{"compound": "LiHC2O2", "space_group": "#2", "system": "electrons", "method": "r²SCAN+SOC", "thermopower at 600 K for a doping level of 1e+18 cm⁻³ [uV/K]": -791, "thermopower at 600 K for a doping level of 1e+19 cm⁻³ [uV/K]": -593, "thermopower at 600 K for a doping level of 1e+20 cm⁻³ [uV/K]": -395, "thermopower at 600 K for a doping level of 1e+21 cm⁻³ [uV/K]": -199}
{"compound": "Sc2TeO6", "space_group": "#150", "system": "electrons", "method": "r²SCAN+SOC", "thermopower at 600 K for a doping level of 1e+18 cm⁻³ [uV/K]": -584, "thermopower at 600 K for a doping level of 1e+19 cm⁻³ [uV/K]": -387, "thermopower at 600 K for a doping level of 1e+20 cm⁻³ [uV/K]": -199, "thermopower at 600 K for a doping level of 1e+21 cm⁻³ [uV/K]": -70}